First-principles data

- TaN (Fm-3m), suspended (100)-oriented film, 3.08 nm in thickness,, 14-layer slab: r2SCAN (remark: partly reconstructed from the ideal cut) geometry-optimised interlayer separation (layers 1 and 2 from the top) 2.244 Å, geometry-optimised interlayer separation (layers 2 and 3 from the top) 2.267 Å, geometry-optimised interlayer separation (layers 3 and 4 from the top) 2.276 Å
- TiAl (P4/mmm), suspended (110)-oriented film, 1.83 nm in thickness,, slab of 13 atomic layers with two Al-terminated surfaces, Miller indices based on the 4-atom cell: r2SCAN (remark: magnetic here, unlike the bulk, perhaps spuriously) geometry-optimised interlayer separation (layers 1 and 2 from the top) 1.293 Å, geometry-optimised interlayer separation (layers 2 and 3 from the top) 1.419 Å, geometry-optimised interlayer separation (layers 3 and 4 from the top) 1.423 Å